1. PhSH adsorbed on bare monoclinic WO3(001), coverage 0.92 × 10¹⁴ cm⁻², molecular state: r2SCAN+rVV10 minimum S-W distance between adsorbate S and surface W 2.84 Å, largest S-C bond length change upon adsorption 0.011 Å
2. EtSH adsorbed on W(110), with half a layer of O in threefold hollows (2×1), coverage 0.88 × 10¹⁴ cm⁻², molecular state: r2SCAN+rVV10 (remark: at best metastable, as a reacted form is lower in r2SCAN+rVV10) minimum S-W distance between adsorbate S and surface W 2.43 Å, largest S-C bond length change upon adsorption 0.015 Å, largest S-H bond length change upon adsorption 0.012 Å